DFT-HSE06 run on GaAl3N2As2 (P3m1), on the lattice of GaAl3N2P2 finished: calculated band-gap energy = 0.0 eV
DFT-HSE06 run on CHf2 (P4_2/mnm, no. 136) finished: calculated band-gap energy = 0.0 eV